{"formula": "C-type yttrium oxide", "case": "vacancy-mediated C diffusion on the O sublattice, path: the lowest for long-range travel, charge 0", "xc": "r²SCAN", "remark": "a rival form or path lies close; not checked against measurements", "activation volume for migration (positive when the barrier increases with pressure) [Å^3]": 9.4, "minimum ∂Em/∂ε_biax over orientations, (001) plane, tensile strain positive [meV/%]": -204, "maximum ∂Em/∂ε_biax over orientations, (001) plane, tensile strain positive [meV/%]": 13, "(∂Em/∂ε)_min over orientations, uniaxial stress along [110], tension positive [meV/%]": -95, "upper limit over orientations of the slope of hopping barrier versus tensile strain, uniaxial loading along [110] [meV/%]": 16}